Ag(111) surface carrying 4.6 adsorbed chlorine atoms per nm², with no termination before adsorption, simulation cell with a 0.86 nm² cross-section parallel to the surface by rev-vdW-DF2//r2SCAN+rVV10 (remark: r2SCAN+rVV10 missed its lab check on level shifts) => work function 5.92 eV, change in work function from the unmodified surface 1.18 eV
cubic yttrium oxide, V(Y)-Si(Y) associate, charge -2, C1 symmetry, atom: the defect's Si, with 4 O as neighbours by r2SCAN => on-site force constant (stiffest axis, with all other atoms held) 42.6 eV/Å², on-site force constant (middle axis, with all other atoms held) 34.0 eV/Å², on-site force constant (softest axis, with all other atoms held) 31.7 eV/Å²
a-TiO2 (4.1 OH/nm²) bearing O-MoOF3* from O-H* + MoOF4 → O-MoOF3* + HF, reaction MoOF3* + H2 → MoHF3(OH)*, 1.46 nm² slab cell, gas phase at 10 Pa by transition-state theory on r2SCAN+rVV10 (remark: not checked against measurements; one patch of a glass that a learned potential made; the product can fall back, so it assumes a further step that takes 1 s; the reference surface relaxed to a lower form; with estimated vibrations) => log10 of the net rate per site in s⁻¹, ignoring competing reactions (150 °C) -21.5, log10 of the net rate per site in s⁻¹, ignoring competing reactions (250 °C) -19.6, log10 of the net rate per site in s⁻¹, ignoring competing reactions (350 °C) -18.4, log10 of the net rate per site in s⁻¹, ignoring competing reactions (450 °C) -17.5
Si(OEt)4 adsorbed on TiN(111), with a full layer of O in the places of the next N, coverage 0.68 per nm², intact by rev-vdW-DF2 (remark: not checked against measurements; an idealized termination; a bond of the surface opens) => adsorption energy (negative if bound) -1.54 eV
amorphous In-Ga-Zn-O (In:Ga:Zn = 5:1:6), In atom (bonded to 4 O; to 5 O without the defect; 2.47 Å from the defect) at an O vacancy (charge +2; the missing O was bonded to 2 In and 2 Zn; nearest metals In at 2.5 Å, Zn at 2.6 Å, Zn at 2.6 Å, Zn at 2.6 Å and In at 2.7 Å) by HSE06 on r2SCAN geometries (remark: such values missed their lab check, which had only other elements; a learned potential made the glass) => quadrupole coupling C_Q of ¹¹⁵In 414 MHz
gaseous MoCl4(OH), name: tetrachloro(hydroxo)molybdenum by ωB97X-D3(BJ) => highest Hirshfeld spin population on one Cl atom 0.08, Hirshfeld spin population on the hydroxo ligand -0.01
H-covered Ru(0001) (θ = 1 ML, fcc sites), C atom (in C3H2CoNO4; bonded to O and Co; one of 3 alike) of reacted Co(CO)3(NO) (turned into C3HCoNO4 (with H from the slab, on H and Ru)), adsorption density 0.99 nm⁻² by RPBE ΔSCF on r2SCAN+rVV10 geometries (remark: not checked against measurements; other products may be lower) => core-level C 1s binding-energy shift (relative to C bonded to O and Co in gaseous Co(CO)3(NO), after adding the adsorbate-free surface's work function) -2.43 eV
methylated amorphous SiO2 with 2.8 Si-CH3/nm² and 1.4 OH/nm² (model of SiOCH), reaction O-H* + Ru(tmm)(CO)3 → O-Ru(CO)3(tmm·H)* (Ru(tmm)(CO)3 = tricarbonyl(trimethylenemethane)ruthenium) at a full inhibitor layer of pivalic acid (bound by tBuCOOH + OH* → C5H9O2* + H2O; 0.7 per nm²), 1.45 nm² slab cell, gas phase at 10 Pa by transition-state theory on r2SCAN+rVV10 (remark: not checked against measurements; one patch of a glass that a learned potential made; the product can fall back, so it assumes a further step that takes 1 s; the slab may have a lower form; with estimated vibrations) => log10 of the net rate per site in s⁻¹, ignoring competing reactions (150 °C) -13.6, log10 of the net rate per site in s⁻¹, ignoring competing reactions (250 °C) -13.7, log10 of the net rate per site in s⁻¹, ignoring competing reactions (350 °C) -13.7
gas-phase dissociation SiH2(SMe2) → SiH(SMe2) + H by ωB97M-V//ωB97X-D3(BJ) (remark: not checked against measurements) => bond dissociation energy at 0 K 3.30 eV
I-loss channel forming AlI⁻ in DEA to gaseous AlI2 by r2SCAN-D4//ωB97X-D3(BJ) (remark: not checked against measurements) => thermochemical threshold energy at 0 K 1.35 eV
4H-silicon carbide, F(i)-O(C) associate, 4H polytype, charge 0, spin 1/2, on the quasi-cubic site of C, about Cs symmetry, nucleus: C with 4 Si at 1.84 to 1.89 Å, 1.84 Å from the atom with the most spin, mean of 2 alike by r2SCAN on HSE06 geometries (remark: in a test radical the isotropic part was over 25% off the all-electron value) => isotropic ¹³C hyperfine coupling a 26.6 MHz, axial ¹³C hyperfine coupling b (A∥ = a + 2b) 0.93 MHz
wet-etch reaction in which HF in water breaks the Si-Si bond of silicon modeled as a SiH2(OH)-SiH3 cluster, 1 M etchant, 3 more waters treated explicitly, associative channel by ωB97M-V/C-PCM//B3LYP-D4 (remark: this method missed its lab check) => Gibbs energy of the reactant complex relative to the separated reactants (25 °C) 22.3 kJ/mol, Gibbs energy of the first intermediate relative to the separated reactants (adduct, 25 °C) 66.5 kJ/mol, Gibbs energy of the second transition state relative to the separated reactants (Si-Si breaks, 25 °C) 92.2 kJ/mol, Gibbs energy of the second intermediate relative to the separated reactants (with the bond broken and a new group on the center, 25 °C) 82.0 kJ/mol, Gibbs energy of the product complex relative to the separated reactants (25 °C) -105.7 kJ/mol
amorphous In-Zn oxide (In:Zn = 1:3), Zn atom (neighbours O at 1.89, 1.94, 2.00 and 2.05 Å; nearest metal Zn at 2.86 Å; 2.51 Å from the defect) at interstitial H (charge 0; as H on metal; nearest metals Zn at 1.7 Å, Zn at 1.8 Å, Zn at 2.5 Å, Zn at 2.8 Å and Zn at 2.8 Å) by r2SCAN (remark: a learned potential made the glass; the structure isn't a minimum in HSE06; the isotropic part lacks core polarization; this form is never the stable one in HSE06) => isotropic ⁶⁷Zn hyperfine coupling -7.3 MHz, principal ⁶⁷Zn hyperfine value (smallest in size) -5.8 MHz, principal ⁶⁷Zn hyperfine value (middle in size) -6.7 MHz, principal ⁶⁷Zn hyperfine value (largest in size) -9.2 MHz
gas-phase electron-impact dissociative ionization TeOCl + e⁻ → O⁺ + TeCl + 2e⁻ by ωB97M-V//ωB97X-D3(BJ) (remark: not checked against measurements) => thermochemical threshold energy at 0 K 17.25 eV
gas-phase reaction CuF → Cu + F by r2SCAN-D4//PBE0-D3(BJ) => reaction enthalpy at 298 K 413.3 kJ/mol
Mo3Si(110), Si-terminated: cyclo[CCCHCHCH]* → CCHCHCHC* by rev-vdW-DF2 (remark: this method missed its lab check) => activation barrier from the adsorbed reactant 1.06 eV
molybdenite (molybdenum disulfide) (P63/mmc), C(S) defect, 2H polytype, at the measured lattice, charge -2, atom: S with 3 Mo at 2.42 Å and 1 C at 2.76 Å, 2.8 Å from the defect by r2SCAN ΔSCF (remark: such values missed their lab check, which had only other elements) => core-level S 2p binding-energy shift (relative to the perfect crystal) -1.14 eV, initial-state part of the S 2p shift (relative to the perfect crystal) -1.06 eV, final-state (screening) part of the S 2p shift (relative to the perfect crystal) -0.08 eV
InGaZnO4 quenched into the amorphous state at 3 K ps⁻¹, O atom (bonded to 1 In, 1 Ga and 1 Zn; 3.74 Å from the defect) at interstitial H (charge -1; as a hydroxyl; nearest metals In at 2.5 Å, In at 2.5 Å, In at 2.7 Å, Zn at 2.8 Å and Zn at 2.8 Å) by LAK on r2SCAN geometries (remark: such values missed their lab check; a learned potential made the glass; it may ionize in a larger cell; metals trap two of the electrons, and in HSE06 such forms are almost never as stable as charge +1; includes a lasting rearrangement of the glass) => quadrupole coupling C_Q of ¹⁷O 5.18 MHz
gaseous InCl(NH3), name: amminechloroindium by binary-encounter-Bethe (BEB) theory on Hartree-Fock orbitals with an ωB97M-V threshold (remark: not checked against measurements) => total electron-impact ionization cross section at 70 eV 10.8 Å², total electron-impact ionization cross section at 100 eV 10.4 Å², total electron-impact ionization cross section at 200 eV 8.26 Å², total electron-impact ionization cross section at 500 eV 4.95 Å², total electron-impact ionization cross section at 1000 eV 3.04 Å²
β-Si3N4 (P63/m), B on Si's site, charge 0, spin 1/2, about Cs symmetry, nucleus: Si with 4 N at 1.73 to 1.76 Å, 3.25 Å from the atom with the most spin, mean of 2 alike by DD-PBE0 on HSE06 geometries => net spin on the atom (in its Voronoi cell) 0.000 electrons
Cu2O(100) with 5.6 bridging OH per nm² (a model of copper's native oxide), carrying the product of RuCp2 → C10H9Ru* + H* (by C-H scission, and then H2O leaves to the gas, taking the surface's OH with it), reaction Ru(C5H5)(C5H4)* + H2 → RuH(C5H4)* + CpH, 1.43 nm² slab cell, gas phase at 10 Pa by transition-state theory on optB88-vdW//r2SCAN+rVV10 (remark: not checked against measurements; the precursor's own reaction is doubtful) => log10 of the net rate per site in s⁻¹, ignoring competing reactions (150 °C) -21.2, log10 of the net rate per site in s⁻¹, ignoring competing reactions (250 °C) -15.7, log10 of the net rate per site in s⁻¹, ignoring competing reactions (350 °C) -12.0, log10 of the net rate per site in s⁻¹, ignoring competing reactions (450 °C) -9.3
SiH3(NiPr2) on O-precovered Ir(111) (quarter monolayer, fcc hollows, 2×2 periodicity), non-dissociative adsorption, θ = 0.98 nm⁻² by r2SCAN+rVV10 (remark: at best metastable, as a reacted form is lower in r2SCAN+rVV10) => deformation energy of the surface 0.01 eV, deformation energy of the adsorbate 0.06 eV, interaction energy of the deformed adsorbate and surface -1.02 eV, nonlocal dispersion term of the adsorption energy -0.67 eV
bare Si(100), with buckled dimers (p(2×2)), O atom (bonded to C, and to Si of the surface) of intact adsorbed CF3COOH, coverage 0.85 per nm² by r2SCAN+rVV10 (remark: at best metastable, as a reacted form is lower) => bond length O-C 1.42 Å, bond length O-Si (to the surface) 1.72 Å, height above the adsorbate-free surface's top heavy atom 1.3 Å
polar orthorhombic (Pca21) HfO2 with N on 3.12% of the anion sites and compensating vacancies on 1.56% of the O sites, (111) epilayer, biaxial strain ε_∥ = 0%, cell contents Hf32O61N2 by r2SCAN+rVV10 => mean Bader charge of Hf 2.72 e, mean Bader charge of O -1.37 e, mean Bader charge of N -1.74 e
dissociative electron attachment to gas-phase SiF(NH3) yielding F⁻ and Si(NH3) by B2GP-PLYP-D3(BJ)//ωB97X-D3(BJ) (remark: not checked against measurements) => thermochemical threshold energy at 0 K 2.51 eV
the reaction Al(Me-amd)(CH3)2* → Al(CH3)2* + Me-amd* on Al/Co-terminated CoAl(110), Me-amd: N,N'-dimethylacetamidinate by RPBE//rev-vdW-DF2 (remark: this method puts whole depositions too far uphill; a bond is so stretched that an adsorbate may be little more than its pieces) => reaction energy (each species adsorbed separately) -0.20 eV
aqueous Si(OH)3-OSiF3 + H3PO4 reaction (Si–O cleavage, SiO2 cluster model), explicit solvation by 3 further H2O, 1 mol dm⁻³ etchant, associative mechanism as an alternative to the lowest route found by r2SCAN-D4/SMD//B3LYP-D4 (remark: this method missed its lab check) => Gibbs energy barrier at 25 °C (largest rise from the reactants or any minimum reached first) 62.0 kJ/mol
isolated neutral Al–Zn atom pair, lowest-energy electronic solution found, classical scattering integral over the repulsive part of the pair potential, energy as E_CM by scalar-relativistic PBE0 (remark: not checked against measurements) => momentum-transfer cross section (at 100 eV) 2.94 Å², momentum-transfer cross section (at 300 eV) 1.75 Å², momentum-transfer cross section (at 1000 eV) 0.862 Å², momentum-transfer cross section (at 3000 eV) 0.398 Å²
amorphous In-Ga-Zn-O (In:Ga:Zn = 1:3:6), Zn atom (bonded to 4 O at 1.94 to 2.09 Å), pristine, quenched model 3 by HSE06 on r2SCAN geometries (remark: such values missed their lab check; a learned potential made the glass) => quadrupole coupling C_Q of ⁶⁷Zn 13.6 MHz
formation of RhH(SiHCl2)Cl(CO) from RhCl(CO) and SiH2Cl2 by gas-phase oxidative addition by CCSD(T)//ωB97X-D3(BJ) (remark: the same calculation in ωB97M-V missed its lab check on transition metals' reaction enthalpies) => reaction enthalpy at 298 K -202.8 kJ/mol
polar orthorhombic (Pca21) ZrO2 with In on 12.5% of the cation sites and Ta on 12.5% of the cation sites, stress-free, one quasi-random Zr24In4Ta4O64 cell by HSE06 (remark: not checked against measurements) => lattice constant a 5.279 Å, lattice constant b 5.039 Å, lattice constant c 5.081 Å
I4/mmm Pt2Si(112) under a thin melt-quenched Al2O3 layer, layer atom density 51 per nm², sample mean (N = 2), simulation cell area 137 Å² by r2SCAN (remark: a learned potential made the layer) => mean Pt-Al bond length between added atoms and the substrate 2.54 Å, mean Pt-O bond length between added atoms and the substrate 2.34 Å, mean Si-O bond length between added atoms and the substrate 1.69 Å